Computed values

- 3C-SiC [F-43m], +3% biaxial strain parallel to (110): PBE electron effective mass 0.30 m0; vs measured: unstrained SiC (zincblende, F-43m): electron mass = 0.31 m_e
- BaSr3N2Br2 [Pm]: LDA (remark: doubtful) electron effective mass 0.57 m0
- wurtzite AlN [P63mc], +2% biaxial strain in the (0001) plane: GLLB-SC electron effective mass 0.31 m0
- brucite MgH2O2: PBE+D3(BJ) electron effective mass 0.43 m0
- O3-NaScO2, -1% biaxial strain parallel to (0001): PW91 electron effective mass 1.15 m0
- ScGaN2 [P3m1]: PBEsol electron effective mass 0.26 m0
- PbAg2S2 [P-3m1]: r2SCAN electron effective mass 0.18 m0
- B2AsSb [R3m], uniaxial ε_[0001] = +3%, ε⊥ = 0: PBEsol electron effective mass 0.30 m0
- TiCoAs [F-43m], using the TiCoSb cell parameters: WC electron effective mass 3.19 m0
- hexagonal GaP: LDA electron effective mass 0.17 m0; vs measured: GaP (F-43m): electron mass = 0.35 m_e (298 K)
- cubic BN, -3% biaxial strain parallel to (110), zero out-of-plane strain: PBE electron effective mass 0.38 m0
- SrGaSiH [P3m1], +1% biaxial strain parallel to (0001): PBE+D3(BJ) (remark: doubtful: the gap is so narrow that the bands may be inverted) electron effective mass 0.27 m0
- K3Sb [P63/mmc]: TASK electron effective mass 0.30 m0
- Sc3AlN4 [I4/mmm]: PBE (remark: doubtful) electron effective mass 0.22 m0
- zinc-blende SiGe [F-43m], +0.5% biaxial strain parallel to (001): GFN1-xTB (tight binding) (remark: doubtful: the gap is so narrow that the bands may be inverted) electron effective mass 0.32 m0
- CuRhO2 [R-3m], using the CuAlO2 cell parameters: PBEsol electron effective mass 0.48 m0
- rock-salt CaSe, pressure: 6 GPa: revPBE+D3(BJ) electron effective mass 0.33 m0
- akimotoite (MgSiO3) [R-3], pressure: 3 GPa: PBEsol electron effective mass 0.40 m0
- B1 MgS, +2% biaxial strain parallel to (001): PBE electron effective mass 0.35 m0
- CdZnS2 [P-4m2], using the CdZnSe2 cell parameters: LDA electron effective mass 0.11 m0
- YAlN2 [P3m1]: rSCAN electron effective mass 0.27 m0
- rock-salt PbSe [Fm-3m], +1.5% biaxial strain in the (001) plane: LDA (remark: doubtful: the gap is so narrow that the bands may be inverted) electron effective mass 0.10 m0; vs measured: unstrained PbSe (Fm-3m): electron mass = 0.3 m_e (average weighted mass)
- wurtzite CdS: PBEsol electron effective mass 0.12 m0; vs measured: electron mass = 0.21 m_e (hexagonal)
- zinc-blende CdTe [F-43m]: PBE electron effective mass 0.05 m0; vs measured: electron mass = 0.11 m_e (zincblende, 300 K)
- rock-salt MgSe, +3% axial strain in the [110] direction: PBEsol electron effective mass 0.29 m0
- Ca3Ga3SnGe2H3 [R3]: PBEsol electron effective mass 0.26 m0
- ceria (CeO2): PBEsol (remark: doubtful) electron effective mass 3.15 m0
- RbN3 [P4/mmm], pressure: 4 GPa: r2SCAN electron effective mass 0.61 m0
- BAlN2 [Pmc21]: PBEsol electron effective mass 0.69 m0
- TiSiC2 [P3m1], -1% axial strain in the [0001] direction: PBEsol (remark: doubtful) electron effective mass 0.25 m0
- NaCl-type BaSe: PBEsol electron effective mass 0.40 m0
- SrAgTeF [P4/nmm]: PBEsol electron effective mass 0.21 m0